With HSE, we obtain for LaTiCu2Ga [I-4m2] (on the lattice of LaTiIr2Ga) a calculated bandgap energy of 0.00 eV.